Simulation summary

[PBEsol ΔSCF on r2SCAN+rVV10 geometries] clean monoclinic HfO2(001) surface, F atom (bonded to 2 Hf of the surface) of reacted SiF4 (split into F3Si (on Hf and O) and F (on Hf)), adsorbed at a surface density of 0.95 × 10¹⁴ per cm² (remark: its lab check passed, but had no case like this; the surface is metastable, as it has a lower form; other products may be lower): core-level F 1s binding energy (from the vacuum level of the adsorbate-free surface, calibrated to one measured line) = 690.59 eV